DFT results

formula & space group & functional & result \\
\hline
LiCo₃N & No. 221 & DFT (r2SCAN) & density 6.25 g cm⁻³; energy relative to competing phases 135 meV atom⁻¹; cohesive energy E_c 4.14 eV atom⁻¹; DOS at the Fermi level 0.18 per eV per atom \\
ReNi2Ir & Pmmn & DFT (r2SCAN) & density 16.55 g cm⁻³; cohesive energy E_c 6.02 eV atom⁻¹; DOS at the Fermi level 0.97 per eV per atom \\
GdBiI₆ & No. 146 & r2SCAN+rVV10 & density 5.45 g cm⁻³; energy relative to competing phases 1 meV atom⁻¹; cohesive energy E_c 3.00 eV atom⁻¹ \\
RaBa₃Nb₂O₉ & No. 150 & DFT (PBEsol) & density 6.41 g cm⁻³ \\